Computed values

KLuSe2 in P-3m1 (+2% biaxial strain in the (10-10) plane, other dimensions held) was studied in DFT-PBEsol, where its energy difference ΔE with respect to the unstrained lattice equals 6.358 meV/atom and its mean biaxial stress (tension positive) equals 1.773 GPa.

Within DFT (LDA), B2 N1 P1 in P-4m2 (-1.2% biaxial strain in the (110) plane) is found to have an energy difference ΔE with respect to the unstrained lattice of 4.369 meV/atom and a mean biaxial stress (tension positive) of -7.114 GPa.